r2SCAN gives the (001) surface of K3Ag2F7 (Ccce) (ending in 2 F over K3Ag2F3) a work function of 6.04 eV.
r2SCAN gives the body-centered cubic Ba (1 0 0) surface (half a plane of Ba termination above Ba) an outer atoms move out from slab middle (Ba) of 0.00 Å.
r2SCAN with HSE06 band edges gives K on Ba's site in Ba2Mg(BO3)2 (R-3m) (remark: further charges may be stable) a unpaired electrons (charge 0) of 1 and a unpaired electrons (charge -1) of 0.00.
r2SCAN+rVV10 with HSE06 band edges gives I on Te's site in Cs2Te3 (Cmc21) (site 8b at 0.25 0.33 0.85) (remark: further charges may be stable) a transition level above valence band (+1/0) of 0.68 eV and a transition level below conduction band (+1/0) of 0.48 eV.
r2SCAN+rVV10 with HSE06 band edges gives a Sn-for-Sb substitution in orthorhombic BiSbSe3 (remark: further charges may be stable) a transition level above valence band (+1/-1) of 0.54 eV and a transition level below conduction band (+1/-1) of 0.79 eV.
r2SCAN+rVV10 gives the (10-12) surface of BaAgP (P63/mmc) (ending in AgP over 2 Ba, from the bulk band edges) an ionization potential of 2.89 eV.
r2SCAN gives the (10-11) surface of Nb3VSe6 (P6322) (ending in Se over Se, Nb, Se, Se, Nb, Se, Se, Nb, Se and V and, on the other side, ending in Nb over Se, Se, Nb, Se and V) a mean surface energy of 1.29 J/m² and a mean tensile surface stress averaged over directions of 0.4 N/m.
r2SCAN gives the (1 0 0) facet of Ni4PdAlP (nickel palladium aluminum phosphide) (P4/mmm) (half a plane of Ni2Al termination above Ni2PdP) an outer atoms move out from slab middle (Ni) of -0.14 Å and an outer atoms move out from slab middle (Al) of -0.12 Å.